r2SCAN+rVV10 with HSE06 band edges run on sulvanite-type copper vanadium selenide (110)/tetragonal copper gallium diselenide (110) interface finished: E_v(Cu3VSe4) - E_v(CuGaSe2) = 0.298 eV, E_c(Cu3VSe4) - E_c(CuGaSe2) = 0.631 eV
r2SCAN+rVV10 with HSE06 band edges run on tetragonal thulium oxyiodide (001)/cubic silicon(100) interface (remark: 4f levels left out) finished: E_v(TmOI) - E_v(Si) = -1.32 eV, E_c(TmOI) - E_c(Si) = 1.58 eV
r2SCAN+rVV10 with HSE06 band edges run on antifluorite sodium telluride (110)/cubic germanium(111) interface, lattice match 3 finished: E_v(Na2Te) - E_v(Ge) = -1.85 eV, E_c(Na2Te) - E_c(Ge) = 0.200 eV
r2SCAN+rVV10 with HSE06 band edges run on rhombohedral RbTbSe2(0001)/Ruddlesden-Popper Ba2ZrS4(001) interface (remark: 4f levels left out) finished: E_v(RbTbSe2) - E_v(Ba2ZrS4) = 1.51 eV, E_c(RbTbSe2) - E_c(Ba2ZrS4) = 2.69 eV
r2SCAN+rVV10 with HSE06 band edges run on I-4 ZnIn2Se4(001) on Fd-3m Ge(100), fit 3 finished: E_v(ZnIn2Se4) - E_v(Ge) = -1.32 eV, E_c(ZnIn2Se4) - E_c(Ge) = -0.177 eV
r2SCAN+rVV10 with HSE06 band edges run on trigonal BaMg2P2(10-11)/cubic germanium telluride (100) interface, lattice match 3 finished: E_v(BaMg2P2) - E_v(GeTe) = -0.902 eV, E_c(BaMg2P2) - E_c(GeTe) = 0.573 eV
r2SCAN+rVV10 with HSE06 band edges run on cubic scandium oxide (100)/Ruddlesden-Popper Ba2ZrS4(001) interface finished: E_v(Sc2O3) - E_v(Ba2ZrS4) = -1.87 eV, E_c(Sc2O3) - E_c(Ba2ZrS4) = 2.45 eV
r2SCAN+rVV10 with HSE06 band edges run on hexagonal KSnAs(10-10)/cubic aluminum phosphide (100) interface finished: E_v(KSnAs) - E_v(AlP) = 1.93 eV, E_c(KSnAs) - E_c(AlP) = 0.527 eV
r2SCAN+rVV10 with HSE06 band edges run on Fm-3m GeTe(110) on P42/nmc ZrO2(001), fit 3 finished: E_v(GeTe) - E_v(ZrO2) = 4.36 eV, E_c(GeTe) - E_c(ZrO2) = -1.05 eV
r2SCAN+rVV10 with HSE06 band edges run on antifluorite magnesium silicide (110)/cubic argon(110) interface finished: E_v(Mg2Si) - E_v(Ar) = 6.86 eV, E_c(Mg2Si) - E_c(Ar) = -3.01 eV
r2SCAN+rVV10 with HSE06 band edges run on cubic boron phosphide (110)/cubic cadmium selenide (110) interface finished: E_v(BP) - E_v(CdSe) = 0.532 eV, E_c(BP) - E_c(CdSe) = 1.09 eV
r2SCAN+rVV10 with HSE06 band edges run on tetragonal zinc cyanamide (110)/trigonal CaZn2As2(10-11) interface finished: E_v(ZnCN2) - E_v(CaZn2As2) = -2.96 eV, E_c(ZnCN2) - E_c(CaZn2As2) = 0.743 eV
r2SCAN+rVV10 with HSE06 band edges run on rhombohedral GST124(0001)/cubic potassium hexachloropalladate(IV) (111) interface finished: E_v(GeSb2Te4) - E_v(K2PdCl6) = 2.17 eV, E_c(GeSb2Te4) - E_c(K2PdCl6) = 0.256 eV
r2SCAN+rVV10 with HSE06 band edges run on P63/mmc GaSe(0001) on Pnma GeSe(100) finished: E_v(GaSe) - E_v(GeSe) = -0.610 eV, E_c(GaSe) - E_c(GeSe) = -0.148 eV
r2SCAN+rVV10 with HSE06 band edges run on tetragonal Ca4As2O(001)/fluorite calcium fluoride (111) interface finished: E_v(Ca4As2O) - E_v(CaF2) = 6.14 eV, E_c(Ca4As2O) - E_c(CaF2) = -1.50 eV
r2SCAN+rVV10 with HSE06 band edges run on cubic beryllium selenide (110)/orthorhombic lanthanum yttrium oxide (001) interface finished: E_v(BeSe) - E_v(LaYO3) = 3.40 eV, E_c(BeSe) - E_c(LaYO3) = 0.376 eV